* NH4ScAs2O7 (P21/c): HSE net magnetic moment 0.00 μB/atom